Computed values

PET-OMat-S (machine-learned potential) run on Ni2CuSn [P63/mmc, No. 194] finished: lowest Γ-point phonon frequency excluding acoustic modes (imaginary reported as negative) = 44.32 cm-1
r²SCAN run on YScInN3 [I4mm], +1.6% biaxial strain in the (001) plane finished: lattice parameter a = 3.387 Å, lattice constant c = 13.89 Å, mass density = 6.059 g/cm3, mean nearest-neighbour (NN) spacing = 2.253 Å, maximum first-shell bond length around scandium = 2.395 Å, εzz (z normal to the (001) plane) = -1.236 %
GGA-PBEsol run on LuNbO4 [C2/m, No. 12] finished: volume per atom = 14.6 Å3/atom
GGA-PBEsol run on TiNiCuAl [F-43m] finished: volume per atom = 12.8 Å3/atom